1. Ag2CdSiS4 (space group Pmn21), Cr substituting for Cd, 1 in 4: PBEsol+DMFT largest lasting moment of a d shell in the paramagnet 3.949 μB, largest instantaneous moment of a d shell 4.024 μB
2. Ti6Co7 (space group R-3m), (10-11) surface, 4.0 Å film: PBEsol+DMFT largest lasting moment of a d shell in the paramagnet 0.641 μB, largest instantaneous moment of a d shell 1.678 μB, mass enhancement of the quasiparticles 1.579
3. CuNb2Se6 (space group C2/m), sheet, 1 layer: PBEsol+DMFT largest lasting moment of a d shell in the paramagnet 0.074 μB, largest instantaneous moment of a d shell 1.682 μB, mass enhancement of the quasiparticles 1.037
4. Ca2FeIr4Ge3 (space group P-4m2): PBEsol+DMFT (remark: not the ground state) largest lasting moment of a d shell in the paramagnet 2.368 μB, largest instantaneous moment of a d shell 2.641 μB
5. V3GaC (space group Cmcm): PBEsol+DMFT largest lasting moment of a d shell in the paramagnet 0.187 μB, largest instantaneous moment of a d shell 1.846 μB, mass enhancement of the quasiparticles 1.311
6. ordered Ba₀.₅Sr₁.₅CaTcO₆ (space group P4̄, No. 81): PBEsol+DMFT largest lasting moment of a d shell in the paramagnet 0.718 μB, largest instantaneous moment of a d shell 1.752 μB, mass enhancement of the quasiparticles 1.649
7. K2 Li2 O4 Rh1 (space group C2/m, No. 12), sodium on the lithium site (Na_Li), 25% Na-doped: PBEsol+DMFT largest lasting moment of a d shell in the paramagnet 0.767 μB, largest instantaneous moment of a d shell 1.412 μB
8. Co5NiB2 (space group C2): PBEsol+DMFT largest lasting moment of a d shell in the paramagnet 0.631 μB, largest instantaneous moment of a d shell 1.552 μB, mass enhancement of the quasiparticles 1.884